DFT results

At the LDA level, Be substituting for Sn in RuSn2 (I4/mcm) (1 in 16) shows a density of states within about 0.4 eV of the Fermi level of 0.648 states/eV per atom. At the r²SCAN level, a neutral missing Mg atom (site 2 of 2) in BiRhMg2O6 (R3, rhombohedral) (40-atom cell) shows a mean outward shift of the defect site's first shell of neighbours of 0.134 Å and a largest shift of a host atom of 0.173 Å. At the MACE-MPA-0 (machine-learned potential) level, a neutral Rh vacancy in TiRhCoIn (I-4m2) (32-atom cell, from the pure elements) shows a defect formation energy of 1.32 eV. At the HSE06 level, the (100) surface of Cd3Zn2S2Te3 (Imm2) (6.4 Å film) shows a surface energy of 0.30 J/m². According to HSE06, Ti3Pt (Pm-3n) has a Poisson's ratio (Hill average) of 0.380, a longitudinal speed of sound in a polycrystal of 5.153 km/s, a transverse speed of sound in a polycrystal of 2.271 km/s and an elastic Debye temperature of 304.7 K. According to r2SCAN+D3(BJ), GaCd3Pd8 (P1, triclinic) has a density of states within about 0.4 eV of the Fermi level of 0.338 states/eV per atom and an energy of mixing from Pd2Cd and Pd2Ga in the C2/m structure of 2.044 meV/atom. According to rev-vdW-DF2, an isolated sheet of NbTaCSe2 (P3m1, trigonal) (1 layer) (remark: doubtful) has a density of states within about 0.2 eV of the Fermi level of 0.230 states/eV per atom. According to BEEF-vdW, I substituting for Se in GaIn2Te2Se (C2, monoclinic) (1 in 5) has a density of states within about 0.4 eV of the Fermi level of 0.398 states/eV per atom. At the PET-MAD-S 1.6 (machine-learned potential) level, RuPtZnAl (F-43m) shows a bulk modulus of 193 GPa. According to TASK, Cl substituting for Br (4-fold site) in YbBr2 (Pbca) (1 in 16) (remark: 4f levels left out) has a theoretical widest gap near the Fermi level of 6.954 eV and a theoretical gap between filled and empty levels of 6.954 eV. According to PBEsol, Fe (R-3m, rhombohedral) has a lattice constant a of 2.425 Å, a lattice constant c of 17.39 Å, a density of 9.426 g/cm³, a mean distance to the nearest neighbour of 2.366 Å and a shortest distance between two atoms of 2.346 Å. Experimentally, Fe (cubic) has a density of 7.86 g/cm³ (293 K). At the PBEsol level, Al8C2S3O5 (P1, triclinic) shows an energy of formation of -1.66 eV per atom.